Calculated properties

formula & system & method & remark & result \\
\hline
Si(100)-(2×1), with one H on each dimer atom & reaction Si-H* + Zr(NEtMe)4 → Si-Zr(NEtMe)3* + HNEtMe (ligand exchange on a hydrogen-ended surface), 1.18 nm² cell & RPBE//r2SCAN+rVV10 & not checked against measurements & adsorption energy before reaction (negative if bound) 0.71 eV; reaction energy (from the separated reactants to the separated products) 0.55 eV; reaction energy (from the separated reactants to the separated products, at the best site found) 0.53 eV; reaction energy (from the separated reactants to the adsorbed products, before desorption) 1.56 eV; desorption energy of the gaseous product -1.01 eV \\
a-SiO$_2$ with a surface fluorine concentration of 4.1 at./nm² & etch step (*O)SiF3 + CHF3(g) → *OCHF2 + SiF4(g) (CHF3 breaking the last Si-O back bond; once the site has reacted with 2 HF), Si center with bond distances of 1.56, 1.57 and 1.57 Å to F and 1.60 Å to O before reaction, 1.60 Å bond cleaved, 1.45 nm² simulation cell & HSE06-D3(BJ)//r2SCAN+rVV10 with a ωB97M-V cluster correction & not checked against measurements; one patch of a glass that a learned potential made; one site of one small amorphous model; the surface is metastable, as it has a lower form & adsorption energy before reaction (negative if bound) -0.25 eV; reaction energy (from the separated reactants to the separated products) 0.12 eV; reaction energy (from the separated reactants to the adsorbed products, before desorption) -0.15 eV \\
clean InN(0001)-2×2 with In adatoms & reaction NH2N(CH3)2(g) → NH2* + N(CH3)2* (dissociative adsorption; NH2 goes to the In rest atom and N(CH3)2 to the In adatom) at an adatom and the nearest rest atom (bare In and bare In), 1.30 nm² cell & RPBE//r2SCAN+rVV10 & not checked against measurements; its electronic state is in doubt; the surface has already gained unpaired spins & adsorption energy before reaction (negative if bound) -0.46 eV \\
amorphous Al2O3 with 7.2 F per nm² & etch step HF(g) → F (on 1 Al) + H (on 1 O), with the surface's O-Al and O-Al parted (HF splitting its H-F bond, starting over Al and O), 1.11 nm² cell & HSE06-D3(BJ)//r2SCAN+rVV10 & not checked against measurements; one patch of a glass that a learned potential made; the surface is metastable, as it has a lower form & adsorption energy before reaction (negative if bound) -0.90 eV; reaction energy (from the separated reactants to the product) -1.28 eV \\
dimerized Ge(100)-(2×1) with one terminal Ge-H bond per dimer atom & etch step (*Ge)2Ge(OH)2 + HF(g) → (*Ge)GeF(OH)2 + *GeH (HF breaking the Ge-Ge back bond; once the site has reacted with 1 H2O), lateral cell size: 1.28 nm² & rev-vdW-DF2//r2SCAN+rVV10 & not checked against measurements & adsorption energy before reaction (negative if bound) -0.55 eV; reaction energy (from the separated reactants to the product) -0.05 eV \\
H-terminated 4H-SiC(000-1), one H per top C atom & etch step (*Si)3CH + F(g) → (*Si)3C• + HF(g) (F• taking H), in-plane supercell area: 0.98 nm2 & HSE06-D3(BJ)//r2SCAN+rVV10 & not checked against measurements; its electronic state is in doubt; on the hexagonally stacked one of this polytype's two terraces; the gas has taken charge in one state, which semilocal DFT tends to put too low & adsorption energy before reaction (negative if bound) -0.97 eV \\
otherwise H-terminated diamond (111) surface & reaction H(g) + SiH3* → SiH2* + H2(g) (abstraction by a radical) at a surface C atom, next to an H-covered C atom, in-plane cell area 0.88 nm² & ωB97M-V//r2SCAN+rVV10 with a CCSD(T) cluster correction & not checked against measurements & adsorption energy before reaction (negative if bound) 0.07 eV; reaction energy (from the separated reactants to the separated products) -0.67 eV; reaction energy (from the separated reactants to the adsorbed products, before desorption) -0.73 eV; desorption energy of the gaseous product 0.06 eV \\
GaAs(110) with OH on every surface Ga and H on every surface As, one per atom & reaction O-H* + Si2Cl6 → O-Si(SiCl3)Cl2* + HCl (first ligand exchange; SiCl3 = trichlorosilyl), 1.35 nm² simulation cell & rev-vdW-DF2//r2SCAN+rVV10 & not checked against measurements & adsorption energy before reaction (negative if bound) -0.72 eV; reaction energy (from the separated reactants to the separated products) -0.79 eV; reaction energy (from the separated reactants to the adsorbed products, before desorption) -1.01 eV; desorption energy of the gaseous product 0.21 eV \\
fluorinated wurtzite ZnO(10-10), with 11.9 F per nm² & ligand transfer F* + BCl3 → Cl* + BFCl2, which hands Cl to a top Zn atom (originally bonded to 4 F and 1 O; already with 1 Cl in place of as many F), 1.34 nm² cell & HSE06-D3(BJ)//r2SCAN+rVV10 & not checked against measurements; the surface is metastable, as it has a lower form & adsorption energy before reaction (negative if bound) -0.57 eV; reaction energy (from the separated reactants to the separated products) -1.09 eV; reaction energy (from the separated reactants to the adsorbed products, before desorption) -1.47 eV; desorption energy of the gaseous product 0.38 eV \\
clean GaN(10-10) & reaction GaCl3(g) → GaCl2* + Cl* (dissociative adsorption; GaCl2 goes to the Ga atom and Cl to the N atom) at two top atoms that face each other across a trough (bare Ga and bare N), 1.32 nm² cell & r2SCAN+rVV10 & not checked against measurements & adsorption energy before reaction (negative if bound) -3.25 eV \\
Si$_{0.5}$Ge$_{0.5}$(100) with Si–Ge dimers carrying OH on Si and H on Ge, on alternate sides of the row & etch step (*GeH)(*Si)2Si(OH) + H2O(g) → (*GeH)(*Si)Si(OH)2 + *SiH (H2O breaking the Si-Si back bond), r(Si–O) 1.66 Å, r(Si–Si) 2.35 and 2.37 Å, r(Si–Ge) 2.47 Å in the initial state, 1.22 nm² cell & RPBE//r2SCAN+rVV10 & not checked against measurements; one random arrangement of the alloy & adsorption energy before reaction (negative if bound) -0.21 eV; reaction energy (from the separated reactants to the product) 0.00 eV; reaction energy (from the separated reactants to the product, at the best site found) -0.03 eV \\
clean Ir(111) & reaction CoCp2 → Co(C5H5)* + C5H5* (dissociative adsorption), 1.02 nm² simulation cell & rev-vdW-DF2//r2SCAN+rVV10 & not checked against measurements & adsorption energy before reaction (negative if bound) -1.69 eV; reaction energy (from the separated reactants to the product, at the best site found) -3.74 eV \\